First-principles data

| formula | case | functional | remark | result |
|---|---|---|---|---|
| aqueous oxidation of the Si-H bond of Si(SiH3)3-H (a cluster model of silicon) by H2O2 with HCl | microsolvated by 3 additional waters, 1 M etchant with its components preassociated, oxidation in a single step | PBE0-D3(BJ)/SMD//B3LYP-D4 | this method missed its lab check | G(reactant complex) − G(separated reactants) at 25 °C 30.3 kJ mol⁻¹; Gibbs energy of the transition state relative to the separated reactants (Si-O forms, H-O forms, Si-H breaks, O-O breaks and H transfer, 25 °C) 117.2 kJ/mol; Gibbs energy ΔG of the post-reactive complex relative to the reactants at infinite separation (25 °C) -390.5 kJ mol⁻¹ |
| the aqueous cleavage of the Ge-O bond of Ge(OH)F2-OGe(OH)3 (a cluster model of GeO2) by F⁻ | 3 further explicit waters, etchant at 1 mol/L, associative path | ωB97M-V/SMD//B3LYP-D4 | this method missed its lab check | G(reactant complex) − G(separated reactants) at 25 °C 5.0 kJ mol⁻¹; relative free energy ΔG of the adduct IM1 at 25 °C (separated reactants taken as zero) -40.6 kJ mol⁻¹; relative free energy of TS2 at 25 °C (Ge-O bond formation, separated reactants taken as zero) -31.0 kJ mol⁻¹; second-intermediate free energy referenced to the free reactants (adduct, 25 °C) -42.6 kJ mol⁻¹; Gibbs free energy of TS3 (3 H transfers) relative to the separated reactants at 25 °C -15.2 kJ mol⁻¹; G(INT3, adduct) − G(separated reactants) at 25 °C -30.6 kJ mol⁻¹ |
| Si-N acid hydrolysis of Si(OSiH3)3-NHSiH3 (SiON cluster model) by H3O⁺(aq) | 3 extra explicit H2O, [etchant] = 1 M, associative pathway | PBE0-D3(BJ)/SMD//B3LYP-D4 | this method missed its lab check | G(reactant complex) − G(separated reactants) at 25 °C 31.2 kJ mol⁻¹; ΔG‡(TS1) vs. separated reactants (Si–O formation, 25 °C) 59.5 kJ mol⁻¹; ΔG_IM relative to the sum of the isolated reactants (adduct intermediate, T = 25 °C) 37.9 kJ mol⁻¹; Gibbs free energy of TS2 (Si–N bond cleavage with H transfer) relative to the separated reactants at 25 °C 52.7 kJ mol⁻¹; Gibbs energy ΔG of the post-reactive complex relative to the reactants at infinite separation (25 °C) -25.3 kJ mol⁻¹ |
| Si–O bond-breaking step in the wet etching of SiO2 (modeled by the Si(OSiH3)2(OH)-OSiH3 cluster) by aqueous HF with acetic acid | reactants plus 3 explicit H2O, preformed etchant complex conc. 1 M, associative mechanism | PBE0-D3(BJ)/SMD//B3LYP-D4 | this method missed its lab check | G(reactant complex) − G(separated reactants) at 25 °C 16.6 kJ mol⁻¹; Gibbs free energy of the first transition state (Si-F bond formation and H transfer) relative to the separated reactants at 25 °C 54.5 kJ mol⁻¹; relative free energy ΔG of the adduct IM1 at 25 °C (separated reactants taken as zero) 41.2 kJ mol⁻¹; second-intermediate free energy referenced to the free reactants (adduct, 25 °C) 49.6 kJ mol⁻¹; Gibbs energy ΔG of the post-reactive complex relative to the reactants at infinite separation (25 °C) 18.0 kJ mol⁻¹ |
| Si–H bond-breaking reaction of Si(OSiH3)2(SiH3)–H, a cluster model for native SiO_x on Si, with OH⁻(aq) | 3 extra explicit H2O, [etchant] = 1 M, associative pathway | r2SCAN-D4/SMD//B3LYP-D4 | this method missed its lab check | G(reactant complex) − G(separated reactants) at 25 °C 34.3 kJ mol⁻¹; Gibbs free energy of the first transition state (Si-O bond formation and H transfer) relative to the separated reactants at 25 °C 32.2 kJ mol⁻¹; ΔG_IM relative to the sum of the isolated reactants (adduct intermediate, T = 25 °C) -4.0 kJ mol⁻¹; free energy of the second transition state (Si–H bond breaking with 2 hydrogen transfers) with respect to the isolated reactants at 25 °C 18.8 kJ mol⁻¹; Gibbs energy ΔG of the post-reactive complex relative to the reactants at infinite separation (25 °C) -114.7 kJ mol⁻¹ |
| Si–N bond cleavage in Si(OH)3-NH2 (silicon nitride cluster model) via acid hydrolysis with aqueous H3O⁺ | 4 extra explicit H2O, [etchant] = 1 M, associative pathway | ωB97M-V/C-PCM//B3LYP-D4 | this method missed its lab check | G(reactant complex) − G(separated reactants) at 25 °C -22.8 kJ mol⁻¹; ΔG‡(TS1) vs. separated reactants (Si–O formation, 25 °C) -15.1 kJ mol⁻¹; relative free energy ΔG of the adduct IM1 at 25 °C (separated reactants taken as zero) -27.2 kJ mol⁻¹; second-intermediate free energy referenced to the free reactants (adduct, 25 °C) -7.9 kJ mol⁻¹; relative Gibbs energy of TS3 (Si-N scission, 25 °C, separated reactants = 0) 0.6 kJ mol⁻¹; Gibbs energy ΔG of the post-reactive complex relative to the reactants at infinite separation (25 °C) -88.7 kJ mol⁻¹ |
| Si–O bond cleavage in Si(OH)2F-OSi(OH)3 (SiO2 cluster model) by HF2⁻ and NH4⁺ in aqueous solution | reactants plus 3 explicit H2O, preformed etchant complex conc. 1 M, associative mechanism | LC-ωPBE-D3(BJ)/SMD//B3LYP-D4 | this method missed its lab check | G(reactant complex) − G(separated reactants) at 25 °C 9.5 kJ mol⁻¹; ΔG‡(TS1) vs. separated reactants (Si–F formation, 25 °C) 27.4 kJ mol⁻¹; relative free energy ΔG of the adduct IM1 at 25 °C (separated reactants taken as zero) 13.6 kJ mol⁻¹; second-intermediate free energy referenced to the free reactants (adduct, 25 °C) 43.7 kJ mol⁻¹; relative Gibbs energy of TS3 (Si-O scission, 25 °C, separated reactants = 0) 50.1 kJ mol⁻¹; Gibbs energy ΔG of the post-reactive complex relative to the reactants at infinite separation (25 °C) -1.2 kJ mol⁻¹ |
| the aqueous cleavage of the B-O bond of B(OH)F-OSi(OH)3 (a cluster model of borosilicate glass) by water (helped by H3PO4) | 3 further explicit waters, etchant at 1 mol/L, associative path | ωB97M-V/C-PCM//B3LYP-D4 | this method missed its lab check | G(reactant complex) − G(separated reactants) at 25 °C 11.9 kJ mol⁻¹; ΔG‡(TS1) vs. separated reactants (B–O formation, 25 °C) 32.5 kJ mol⁻¹; relative free energy ΔG of the adduct IM1 at 25 °C (separated reactants taken as zero) -3.0 kJ mol⁻¹; second-intermediate free energy referenced to the free reactants (adduct, 25 °C) 21.1 kJ mol⁻¹; Gibbs free energy of TS3 (B-O bond cleavage and H transfer) relative to the separated reactants at 25 °C 54.3 kJ mol⁻¹; Gibbs energy ΔG of the post-reactive complex relative to the reactants at infinite separation (25 °C) 24.0 kJ mol⁻¹ |
| attack of water on silicon (modeled by the SiH(SiH3)2-H cluster), aided by HF(aq), with rupture of the Si–H bond | 3 extra explicit H2O, [etchant] = 1 M, associative pathway | r2SCAN-D4/SMD//B3LYP-D4 | this method missed its lab check | G(reactant complex) − G(separated reactants) at 25 °C 31.2 kJ mol⁻¹; Gibbs free energy of the first transition state (Si-O bond formation and H transfer) relative to the separated reactants at 25 °C 127.0 kJ mol⁻¹; ΔG_IM relative to the sum of the isolated reactants (adduct intermediate, T = 25 °C) 119.0 kJ mol⁻¹; Gibbs energy ΔG of the post-reactive complex relative to the reactants at infinite separation (25 °C) -19.9 kJ mol⁻¹ |
| cleavage of the Si–N bond in the silicon nitride model cluster Si(OH)3-NH2 by aqueous HF2⁻ in the presence of NH4⁺ | reactants plus 3 explicit H2O, preformed etchant complex conc. 1 M, associative mechanism | r2SCAN-D4/SMD//B3LYP-D4 | this method missed its lab check | G(reactant complex) − G(separated reactants) at 25 °C -11.6 kJ mol⁻¹; ΔG‡(TS1) vs. separated reactants (Si–F formation, 25 °C) 8.4 kJ mol⁻¹; ΔG_IM relative to the sum of the isolated reactants (adduct intermediate, T = 25 °C) -41.7 kJ mol⁻¹; G_rel(TS2) at 25 °C (Si–N bond rupture, isolated reactants = 0) -25.7 kJ mol⁻¹; Gibbs energy ΔG of the post-reactive complex relative to the reactants at infinite separation (25 °C) -56.5 kJ mol⁻¹ |
| Si–N bond-breaking reaction between HF and Si(OH)F2-NHSiH3 (silicon nitride in the cluster approximation) under aqueous conditions | 3 extra explicit H2O, [etchant] = 1 M, associative pathway | LC-ωPBE-D3(BJ)/SMD//B3LYP-D4 | this method missed its lab check | G(reactant complex) − G(separated reactants) at 25 °C 21.9 kJ mol⁻¹; Gibbs activation energy ΔG‡ of TS1 measured from the separate reactants (2 H transfers with formation of the Si-F bond, 25 °C) 36.7 kJ mol⁻¹; relative free energy ΔG of the adduct IM1 at 25 °C (separated reactants taken as zero) 8.5 kJ mol⁻¹; ΔG(separated reactants → TS2) at 25 °C (H transfer) 14.4 kJ mol⁻¹; second-intermediate free energy referenced to the free reactants (adduct, 25 °C) -16.1 kJ mol⁻¹; Gibbs energy ΔG of the post-reactive complex relative to the reactants at infinite separation (25 °C) -41.9 kJ mol⁻¹ |
| neutral Zr–O bond hydrolysis in Zr(OH)2F–OZr(OH)3 (ZrO2 cluster model) in water | hydrolyzed in pure water, 3 more waters included explicitly | PBE0-D3(BJ)/SMD//B3LYP-D4 | this method missed its lab check; includes the metal's uptake of water; the metal may hold too few waters; forms with a further bridge, which can be much lower, were left out | G(reactant complex) − G(separated reactants) at 25 °C -62.4 kJ mol⁻¹; free energy barrier to Zr–O bond breaking measured from the isolated reactants at 25 °C -16.5 kJ mol⁻¹; Gibbs energy ΔG of the post-reactive complex relative to the reactants at infinite separation (25 °C) -38.5 kJ mol⁻¹ |